Crystal; Case; Theory; Remark; Result
the fifth transition state in the aqueous cleavage of the Si-N bond of SiF3-NHSiH3 (a cluster model of silicon nitride) by water (helped by NH3); "3 further explicit waters, etchant at 1 mol/L, associative path; at this point: Si-N breaks"; ωB97M-V/SMD//B3LYP-D4; -; "Wiberg bond order between the central Si and the leaving N 0.24; partial charge on the central Si from IAO population analysis 1.99 e; IAO charge on the leaving N -0.97 e"
aqueous cleavage of the Sn-O bond of Sn(OH)3-OIn(OH)2(H2O) (a cluster model of an oxide of In, Ga, Zn or Sn, such as IGZO or ITO) by HF; 3 extra explicit H2O, [etchant] = 1 M, incoming ligand coordinates to the metal first; PBE0-D3(BJ)/SMD//B3LYP-D4; "this method missed its lab check; the metal has fewer neighbors than in many solids, so may react far more easily than its film; the metal may hold too few waters; ωB97M-V's barriers on metals are below measured ones; forms with a further bridge, which can be much lower, were left out"; "ΔG‡(25 °C, largest rise from reactants or any earlier minimum) 48.8 kJ mol⁻¹; log10 of the per-bond transition state theory rate in s⁻¹ at 25 °C in 1 M etchant 4.2"
Cu on Ta's site in amorphous Ta4N5; mean over sites; RPBE on r²SCAN geometries; "not checked against measurements; a learned potential made the glass; some hops differ from the host atom's; only 2 sites gave a value; sites were chosen for an easy hop of the host's atom"; binding energy of the solute–V_Ta pair at neighbouring sites (positive = bound) -0.42 eV
elementary step CH3OH* → CH3* + OH* on Mo(110) at an F precoverage of 7.1 nm⁻²; slab cell with a surface area of 1.12 nm²; optB88-vdW//rev-vdW-DF2; "the same calculation in rev-vdW-DF2 missed its lab check on clean surfaces' barriers; the layer rearranges into a higher form than its reference, and a lower one may exist; the barrier may be too high, as the path starts above the reactants' lowest state"; reverse E_a relative to isolated adsorbed products 2.43 eV
SiH2F2 adsorbed on Si-terminated CoSi2(111); -; optB88-vdW//rev-vdW-DF2; the same calculation in rev-vdW-DF2 missed its lab check on binding energies; "harmonic ΔG_ads at 200 °C, 10 Pa 0.81 eV; harmonic ΔG_ads at 300 °C, 10 Pa 1.02 eV; harmonic ΔG_ads at 400 °C, 10 Pa 1.23 eV"
clean amorphous InGaZnO4; "C atom (bonded to 3 H and C; 2.1 Å above the adsorbate-free surface's top heavy atom) of intact adsorbed InEt3, surface coverage 0.86 nm⁻²"; r²SCAN+rVV10; "one small patch, and a learned potential made the glass; at best metastable, as a reacted form is lower"; "shortest C–H bond length 1.09 angstrom; maximum bond distance r_max(C–H) 1.10 angstrom; d(C–C) 1.53 angstrom"
a-HfO2 (6.7 OH/nm²); "tetrakis(dimethylamido)hafnium adsorbed on a full inhibitor layer of ethanol (bound by EtOH + OH* → C2H5O* + H2O; 5.9 per nm²), less one molecule per cell,, in-plane cell area 1.19 nm²"; transition-state theory on ωB97M-V//r²SCAN+rVV10; "not checked against measurements; one patch of a glass that a learned potential made; with estimated vibrations"; "k_B T² d ln k_des/dT for molecular desorption at 250 °C 0.85 eV; log10 of the rate constant for non-dissociative desorption in s⁻¹ at 150 °C 8.9; log10 of the rate constant for non-dissociative desorption in s⁻¹ at 250 °C 10.9; log10 of the rate constant for non-dissociative desorption in s⁻¹ at 350 °C 12.2"
the aqueous reaction HF + Si(OH)(GeH3)(SiH3)2 → SiF(OH)(SiH3)2 + GeH4; undissociated molecules at 1 mol/L in pure water, no explicit solvent; PBE0-D3(BJ)/SMD//B3LYP-D4; "checked against only a few measurements; the continuum hydrates HF too weakly"; free-energy change ΔG from reactants to products at 25 °C -96.6 kJ mol⁻¹